DFT results

Zr2O [Pnnm] was studied in r2SCAN, where its absorption cross section per unit volume of a small sphere in water from 400 to 700 nm equals 14 μm²/μm³ and its absorption cross section per unit volume of a small sphere in water from 700 to 1350 nm equals 5.6 μm²/μm³.